Simulation summary

According to PET-OMat-S (machine-learned potential), silicon incorporated on the tin sublattice in NiAs-type PtSn (1 of 24 replaced) has a ΔE_sub of 0.18 eV.